Computed values

Crystal  Symmetry  Case  Method  e²Qq/h of ¹¹⁵In [MHz]  net spin within the atom's Voronoi cell [electrons]
bixbyite In₂O₃  #206  substitutional palladium on the indium site (PdIn), charge 0, spin 1/2, on the In site with 6 O at a mean 2.18 Å, about Ci symmetry, nucleus: In with 6 O at 2.14 to 2.24 Å, 3.35 Å from the atom with the most spin, mean of 2 alike, the lower in axial coupling's size of 2 such  r2SCAN on HSE06 geometries  141  -0.001